First-principles data

compound, space group, system, method, surface energy [J/m^2]
LiAuCuIn, F-43m, "(110) surface, 4.4 Å film", PET-OMAD-S (machine-learned potential), 0.82